Compound & Functional & Electric field gradient Vzz at Zr [×10²¹ V/m²] & Zirconium electric field gradient (EFG) asymmetry parameter & Magnitude of CQ(Zr) [MHz] & Zr NQR frequency ν_NQR (highest line) [MHz] & Electric field gradient Vzz at C [×10²¹ V/m²] & Carbon electric field gradient (EFG) asymmetry parameter \\
\hline
Zr2CS MAX phase & r2SCAN meta-GGA & 0.79 & 0.00 & 3.38 & 1.01 & 0.42 & 0.00 \\